DFT results

PBEsol run on rutile SnO2 (P4_2/mnm), N(O) defect, 1 out of 16 finished: lattice parameter along the a axis = 4.791 angstrom, lattice parameter c = 3.224 angstrom, mean distance between the dopant and its 3 nearest neighbours = 2.108 angstrom, volumetric strain based on volume per atom = 0.988 %
PBEsol run on ordered Sn0.5Ge0.5N (Ima2), (010)-oriented surface, 11.5 Å thick film finished: avg. NN distance rNN = 1.930 angstrom, distance between the top and bottom atomic planes of the slab = 9.733 angstrom, minimum interatomic distance = 1.755 angstrom
r2SCAN run on MgCoGeO4 (Imma), neutral Mg(Co) defect, 28-atom simulation cell, with respect to the elemental phases (remark: doubtful: it includes the strain energy of another functional's geometry) finished: defect formation enthalpy ΔHf = -3.7 eV
PBE+D3(BJ) run on ZrSnSSe3 (Cm) finished: average layer spacing d_avg = 6.009 angstrom